Simulation summary

Formula & System & Functional & Remark & Result \\
\hline
boron–scandium neutral-atom pair in isolation & lowest electronic state found, relative to the separate atoms & scalar-relativistic ωB97M-V & not checked against measurements & pair potential V(r) at r = 0.35 Å 714.8 eV; pair potential V(r) at r = 0.4 Å 513.1 eV; pair potential V(r) at r = 0.45 Å 381.3 eV; pair potential V(r) at r = 0.5 Å 291.1 eV; pair potential V(r) at r = 0.6 Å 175.4 eV; pair potential V(r) at r = 0.7 Å 104.0 eV \\
indium–tellurium neutral-atom pair in isolation & lowest electronic state found, relative to the separate atoms & scalar-relativistic r2SCAN & not checked against measurements & pair potential V(r) at r = 1.4 Å 50.52 eV; pair potential V(r) at r = 1.5 Å 32.91 eV; pair potential V(r) at r = 1.6 Å 21.15 eV; pair potential V(r) at r = 1.8 Å 7.691 eV; pair potential V(r) at r = 2 Å 1.382 eV; pair potential V(r) at r = 2.2 Å -1.430 eV \\
germanium–osmium neutral-atom pair in isolation & lowest electronic state found, relative to the separate atoms & scalar-relativistic ωB97M-V & not checked against measurements; lacks spin-orbit coupling, which matters here & pair potential V(r) at r = 1.6 Å 8.418 eV; pair potential V(r) at r = 1.8 Å 0.304 eV; pair potential V(r) at r = 2 Å -2.680 eV \\
beryllium–silicon neutral-atom pair in isolation & lowest electronic state found, relative to the separate atoms & scalar-relativistic CCSD(T) & not checked against measurements & pair potential V(r) at r = 0.25 Å 931.2 eV; pair potential V(r) at r = 0.3 Å 660.8 eV; pair potential V(r) at r = 0.35 Å 476.4 eV; pair potential V(r) at r = 0.4 Å 347.3 eV; pair potential V(r) at r = 0.45 Å 256.2 eV; pair potential V(r) at r = 0.5 Å 191.7 eV \\
hydrogen–cadmium neutral-atom pair in isolation & lowest electronic state found, relative to the separate atoms & scalar-relativistic ωB97M-V & not checked against measurements & pair potential V(r) at r = 1.2 Å 2.315 eV; pair potential V(r) at r = 1.3 Å 0.888 eV; pair potential V(r) at r = 1.4 Å 0.002 eV; pair potential V(r) at r = 1.5 Å -0.519 eV \\
an isolated pair of neutral Kr and Lu atoms & lowest electronic state found, relative to the separate atoms & scalar-relativistic Hartree-Fock & not checked against measurements & pair potential V(r) at r = 0.35 Å 8750.9 eV; pair potential V(r) at r = 0.4 Å 5957.8 eV; pair potential V(r) at r = 0.45 Å 4197.8 eV; pair potential V(r) at r = 0.5 Å 3026.2 eV; pair potential V(r) at r = 0.6 Å 1593.0 eV; pair potential V(r) at r = 0.7 Å 889.2 eV \\
cobalt–palladium neutral-atom pair in isolation & lowest electronic state found, relative to the separate atoms & scalar-relativistic r2SCAN & not checked against measurements & pair potential V(r) at r = 0.7 Å 559.4 eV; pair potential V(r) at r = 0.8 Å 321.7 eV \\
hydrogen–rubidium neutral-atom pair in isolation & lowest electronic state found, relative to the separate atoms & scalar-relativistic r2SCAN & not checked against measurements & pair potential V(r) at r = 0.25 Å 485.3 eV; pair potential V(r) at r = 0.3 Å 329.4 eV; pair potential V(r) at r = 0.35 Å 236.6 eV; pair potential V(r) at r = 0.4 Å 176.4 eV; pair potential V(r) at r = 0.45 Å 134.4 eV; pair potential V(r) at r = 0.5 Å 103.6 eV \\
an isolated pair of neutral P and Sc atoms & lowest electronic state found, relative to the separate atoms & scalar-relativistic LDA & not checked against measurements & pair potential V(r) at r = 1 Å 71.76 eV; pair potential V(r) at r = 1.1 Å 44.13 eV; pair potential V(r) at r = 1.2 Å 27.00 eV; pair potential V(r) at r = 1.3 Å 16.53 eV; pair potential V(r) at r = 1.4 Å 9.843 eV; pair potential V(r) at r = 1.5 Å 5.097 eV \\
an isolated pair of neutral Sc and Ni atoms & lowest electronic state found, relative to the separate atoms & scalar-relativistic CCSD(T) & not checked against measurements & pair potential V(r) at r = 0.25 Å 6664.1 eV; pair potential V(r) at r = 0.3 Å 4269.3 eV; pair potential V(r) at r = 0.35 Å 2876.6 eV; pair potential V(r) at r = 0.4 Å 2032.6 eV; pair potential V(r) at r = 0.45 Å 1484.2 eV; pair potential V(r) at r = 0.5 Å 1073.2 eV \\
an isolated pair of neutral Ni and Hf atoms & lowest electronic state found, relative to the separate atoms & scalar-relativistic Hartree-Fock & not checked against measurements & pair potential V(r) at r = 0.7 Å 699.5 eV; pair potential V(r) at r = 0.8 Å 387.9 eV; pair potential V(r) at r = 0.9 Å 224.0 eV \\
an isolated pair of neutral C and Ne atoms & lowest electronic state found, relative to the separate atoms & scalar-relativistic LDA & not checked against measurements & pair potential V(r) at r = 0.3 Å 664.8 eV; pair potential V(r) at r = 0.35 Å 473.1 eV; pair potential V(r) at r = 0.4 Å 338.4 eV; pair potential V(r) at r = 0.45 Å 243.1 eV; pair potential V(r) at r = 0.5 Å 175.8 eV; pair potential V(r) at r = 0.6 Å 94.42 eV \\
an isolated pair of neutral Sn and Cs atoms & lowest electronic state found, relative to the separate atoms & scalar-relativistic PBE0 & not checked against measurements & pair potential V(r) at r = 1.4 Å 68.64 eV; pair potential V(r) at r = 1.5 Å 48.58 eV; pair potential V(r) at r = 1.6 Å 34.44 eV; pair potential V(r) at r = 1.8 Å 17.20 eV; pair potential V(r) at r = 2 Å 8.410 eV; pair potential V(r) at r = 2.2 Å 3.924 eV \\
cobalt–xenon neutral-atom pair in isolation & lowest electronic state found, relative to the separate atoms & scalar-relativistic CCSD(T) & not checked against measurements & pair potential V(r) at r = 0.9 Å 260.6 eV; pair potential V(r) at r = 1 Å 160.5 eV; pair potential V(r) at r = 1.1 Å 101.6 eV; pair potential V(r) at r = 1.3 Å 43.69 eV; pair potential V(r) at r = 1.4 Å 28.59 eV; pair potential V(r) at r = 1.5 Å 18.80 eV \\
calcium–vanadium neutral-atom pair in isolation & lowest electronic state found, relative to the separate atoms & scalar-relativistic MP2 & not checked against measurements & pair potential V(r) at r = 0.3 Å 3640.0 eV; pair potential V(r) at r = 0.35 Å 2464.0 eV; pair potential V(r) at r = 0.4 Å 1717.2 eV; pair potential V(r) at r = 0.45 Å 1236.8 eV; pair potential V(r) at r = 0.5 Å 919.9 eV; pair potential V(r) at r = 0.6 Å 538.3 eV \\
calcium–gold neutral-atom pair in isolation & lowest electronic state found, relative to the separate atoms & scalar-relativistic PBE0 & not checked against measurements & pair potential V(r) at r = 0.3 Å 9000.5 eV; pair potential V(r) at r = 0.35 Å 6046.1 eV; pair potential V(r) at r = 0.4 Å 4168.1 eV; pair potential V(r) at r = 0.45 Å 2943.6 eV; pair potential V(r) at r = 0.5 Å 2134.3 eV; pair potential V(r) at r = 0.6 Å 1198.0 eV \\
calcium–krypton neutral-atom pair in isolation & lowest electronic state found, relative to the separate atoms & scalar-relativistic LDA & not checked against measurements & pair potential V(r) at r = 3.25 Å 0.035 eV; pair potential V(r) at r = 3.5 Å -0.012 eV; pair potential V(r) at r = 3.75 Å -0.037 eV; pair potential V(r) at r = 4 Å -0.047 eV \\
beryllium–oxygen neutral-atom pair in isolation & lowest electronic state found, relative to the separate atoms & scalar-relativistic r2SCAN & not checked against measurements & pair potential V(r) at r = 0.6 Å 62.23 eV; pair potential V(r) at r = 0.7 Å 35.05 eV; pair potential V(r) at r = 0.8 Å 17.37 eV; pair potential V(r) at r = 0.9 Å 6.559 eV; pair potential V(r) at r = 1 Å 0.392 eV; pair potential V(r) at r = 1.1 Å -2.881 eV \\
chlorine–manganese neutral-atom pair in isolation & lowest electronic state found, relative to the separate atoms & scalar-relativistic LDA & not checked against measurements & pair potential V(r) at r = 0.5 Å 842.2 eV; pair potential V(r) at r = 0.6 Å 490.8 eV; pair potential V(r) at r = 0.7 Å 286.8 eV; pair potential V(r) at r = 0.8 Å 163.2 eV; pair potential V(r) at r = 0.9 Å 96.60 eV; pair potential V(r) at r = 1 Å 60.95 eV \\
helium–sodium neutral-atom pair in isolation & lowest electronic state found, relative to the separate atoms & scalar-relativistic PBE0 & not checked against measurements & pair potential V(r) at r = 0.25 Å 359.9 eV; pair potential V(r) at r = 0.3 Å 243.1 eV; pair potential V(r) at r = 0.35 Å 173.2 eV; pair potential V(r) at r = 0.4 Å 129.6 eV; pair potential V(r) at r = 0.45 Å 101.4 eV; pair potential V(r) at r = 0.5 Å 81.96 eV \\
magnesium–chlorine neutral-atom pair in isolation & lowest electronic state found, relative to the separate atoms & scalar-relativistic PBE0 & not checked against measurements & pair potential V(r) at r = 1.5 Å 5.284 eV; pair potential V(r) at r = 1.6 Å 1.943 eV; pair potential V(r) at r = 1.8 Å -1.691 eV; pair potential V(r) at r = 2 Å -3.060 eV \\
niobium–molybdenum neutral-atom pair in isolation & lowest electronic state found, relative to the separate atoms & scalar-relativistic r2SCAN & not checked against measurements & pair potential V(r) at r = 1.3 Å 34.64 eV; pair potential V(r) at r = 1.4 Å 18.03 eV; pair potential V(r) at r = 1.5 Å 8.025 eV; pair potential V(r) at r = 1.6 Å 2.257 eV; pair potential V(r) at r = 1.8 Å -2.136 eV; pair potential V(r) at r = 2 Å -2.998 eV \\
rhodium–osmium neutral-atom pair in isolation & lowest electronic state found, relative to the separate atoms & scalar-relativistic PBE0 & not checked against measurements; lacks spin-orbit coupling, which matters here & pair potential V(r) at r = 1.8 Å 0.640 eV; pair potential V(r) at r = 2 Å -2.166 eV; pair potential V(r) at r = 2.2 Å -2.872 eV \\
hydrogen–cobalt neutral-atom pair in isolation & lowest electronic state found, relative to the separate atoms & scalar-relativistic LDA & not checked against measurements & pair potential V(r) at r = 1.2 Å -2.340 eV \\